First-principles data

crystal	symmetry	system	functional	remark	result
interstitial Re in amorphous TiN	-	inserted into the largest voids, then relaxed, average over sites	r2SCAN	a learned potential made the glass	Bader charge of Re at its equilibrium site 0.36 e; Bader volume of Re at rest 16.7 Å³; local moment on the Re atom at its resting site 0.0 μB; relaxed NN distance around Re 2.02 Å
Au	Fm-3m	Re on Au's site at the coherent twin boundary on (111)	r2SCAN	-	Bader charge of Re at the site nearest the fault plane 0.73 e; nearest-neighbour distance of Re at the site closest to the fault plane 2.873 Å; QTAIM charge of Re at a site remote from the fault 0.73 e; shortest bond length of Re in the bulk-like region away from the fault 2.871 Å; relaxation volume at a bulk-like site far from the fault plane -1.9 Å³
one rhenium atom on free-standing graphene with a six-atom hole (one ring) whose 6 rim atoms are replaced by nitrogen	-	as adsorbed	r2SCAN+rVV10	-	QTAIM charge of Re 1.31 e; Re magnetic moment (Hirshfeld) 2.94 μB; net magnetic moment (spin) 3 μB; r_min(Re–N) 2.02 Å
Ta	Im-3m	Re on Ta's site at the coherent twin boundary on (112), with an in-plane translation away from the ideal structure	r2SCAN	-	Bader charge of Re at the site nearest the fault plane -1.51 e; nearest-neighbour distance of Re at the site closest to the fault plane 2.734 Å; QTAIM charge of Re at a site remote from the fault -1.56 e; shortest bond length of Re in the bulk-like region away from the fault 2.789 Å; relaxation volume at a bulk-like site far from the fault plane -4.2 Å³